Calculated properties

epsilon-FeSi-type NiSi, (110) surface, 9.5 Å thick / GGA-PBEsol / density of states within about 0.2 eV of the Fermi level 0.407 states/eV per atom
Al3As2Sb (space group I-4m2), (100) surface, 8.3 Å thick / GGA-PBEsol / ionization energy 4.88 eV
FeNiB2 (space group Amm2), (010) surface, 8.7 Å thick / GGA-PBE / work function 4.63 eV
SnSSe (space group Imma), (110) surface, 5.3 Å thick / LAK (remark: doubtful: it includes the strain energy of another functional's geometry) / surface energy 0.30 J/m²
PtSeTe (space group P3m1), two-dimensional (2D) nanosheet, layer number N = 1 / PBE+D3(BJ) (remark: doubtful) / electron affinity 3.80 eV
ordered Mg0.75Zn0.25O (space group Cmmm), Mg_{Zn}× center, -1% equibiaxial strain in (001) ∥ cubic {110}, supercell size: 32 atoms / GGA-PBEsol / mean outward shift of the defect site's first shell of neighbours -0.025 Å / largest shift of a host atom 0.026 Å
C (space group Fmmm), two-dimensional (2D) nanosheet, 2L / rev-vdW-DF2 (remark: without LO-TO splitting) / highest zone-center phonon 1576 cm⁻¹
PbO, two-dimensional (2D) nanosheet / r²SCAN / electron affinity 1.83 eV